{"formula": "TaNbRu3Co3", "sg": "P4mm", "xc": "SevenNet-0 (machine-learned potential)", "elastic stiffness coefficient c44 [GPa]": 60.83, "ν (Hill average)": 0.408, "longitudinal wave velocity of the polycrystalline aggregate [km/s]": 4.973, "transverse sound velocity vt of the polycrystalline aggregate [km/s]": 1.956, "θD from the mean sound velocity [K]": 276.9}